DFT results

When the MgHfNiCu (110) surface [F$\bar{4}$3m, No. 216] (6.6 Å slab) is calculated with r²SCAN, the surface energy is 1.65 J/m². When the In$_4$GaAs$_3$Sb$_2$ (010) surface [Cm, No. 8] (6.6 Å slab) is calculated with r2SCAN+SOC (remark: doubtful: it includes the strain energy of another functional's geometry), the surface energy is 0.53 J/m². When the Au$_2$AgZn (110) surface [P4/mmm, No. 123] (8.3 Å slab) is calculated with WC (remark: doubtful: it includes the strain energy of another functional's geometry), the surface energy is 1.36 J/m². We ran r²SCAN on the (010) surface of Ga4BNP4 [Cm] (5.4 Å film) and found that its surface energy is 0.84 J/m². We ran r2SCAN+rVV10 on the ordered InAs$_{0.2}$Sb$_{0.8}$ (010) surface [Imm2, No. 44] (11.4 Å slab) (remark: doubtful: it includes the strain energy of another functional's geometry) and found that its surface energy is 0.58 J/m². When the MnNi$_5$ (010) surface [Cmmm, No. 65] (20.9 Å slab) is calculated with LDA (remark: doubtful: it includes the strain energy of another functional's geometry), the surface energy is 3.04 J/m². We ran PBEsol on the (11-20) surface of Ni2CuAl4 [R3m] (5.5 Å film) and found that its surface energy is 1.54 J/m². When the CaRhZn (010) surface [Pnma, No. 62] (8.7 Å slab) is calculated with HSE06 (remark: doubtful: it includes the strain energy of another functional's geometry), the surface energy is 0.96 J/m². We ran HISS+SOC on the BaPdP (11$\bar{2}$0) surface [P6$_3$/mmc, No. 194] (10.4 Å slab) (remark: doubtful: it includes the strain energy of another functional's geometry) and found that its surface energy is 0.88 J/m². When the ZnTa$_2$O$_6$ (100) surface [Imm2, No. 44] (11.3 Å slab) is calculated with HISS (remark: doubtful: it includes the strain energy of another functional's geometry), the surface energy is 1.06 J/m². When the CsRbBi$_2$S$_4$ (100) surface [C2, No. 5] (7.8 Å slab) is calculated with HSE06 (remark: doubtful: it includes the strain energy of another functional's geometry), the surface energy is 0.16 J/m². We ran r²SCAN on the Sc$_4$Pt$_2$AuAg (11$\bar{2}$0) surface [R$\bar{3}$m, No. 166] (11.7 Å slab) and found that its surface energy is 1.23 J/m². We ran LDA on the ReB2-type RuB$_2$ (10$\bar{1}$0) surface (7.5 Å slab) (remark: doubtful: it includes the strain energy of another functional's geometry) and found that its surface energy is 2.64 J/m². We ran LDA on the YAgAl$_4$Ge$_2$ (11$\bar{2}$0) surface [R$\bar{3}$m, No. 166] (10.5 Å slab) (remark: doubtful: it includes the strain energy of another functional's geometry) and found that its surface energy is 1.19 J/m². We ran rev-vdW-DF2 on the (100) surface of HfZrTa2Si2 [I4mm] (9.5 Å film) (remark: doubtful: it includes the strain energy of another functional's geometry) and found that its surface energy is 2.66 J/m². We ran PET-OMat-S (machine-learned potential) on the (001) surface of Ir2RhAl8 [Immm] (11.4 Å film) and found that its surface energy is 1.69 J/m². We ran r2SCAN+SOC on the NbAu$_2$ (001) surface [I4/mmm, No. 139] (18.1 Å slab) and found that its surface energy is 1.21 J/m². We ran SevenNet-l3i5+D3(BJ) (machine-learned potential) on the BeSiSb$_2$ (110) surface [I$\bar{4}$2d, No. 122] (6.1 Å slab) and found that its surface energy is 0.79 J/m². We ran PBEsol on the Heusler Co$_2$MnGa (110) surface [Fm$\bar{3}$m, No. 225] (8.0 Å slab) and found that its surface energy is 2.48 J/m². When the FeN$_2$ (010) surface [Pnnm, No. 58] (6.8 Å slab) is calculated with TM (remark: doubtful: it includes the strain energy of another functional's geometry), the surface energy is 2.23 J/m². When the TiW$_2$ (100) surface [I4/mmm, No. 139] (11.0 Å slab) is calculated with MACE-MPA-0 (machine-learned potential), the surface energy is 3.31 J/m². When the Mg$_4$Rh$_5$Ge (110) surface [P4/mmm, No. 123] (6.5 Å slab) is calculated with HSE06 (remark: doubtful: it includes the strain energy of another functional's geometry), the surface energy is 1.66 J/m². We ran HSE06 on the Sc$_2$NiAl (110) surface [P4/mmm, No. 123] (6.8 Å slab) (remark: doubtful: it includes the strain energy of another functional's geometry) and found that its surface energy is 1.46 J/m². We ran PBEsol on the Ti$_3$Co$_2$Al$_3$ (10$\bar{1}$0) surface [P$\bar{6}$2m, No. 189] (11.6 Å slab) and found that its surface energy is 2.54 J/m².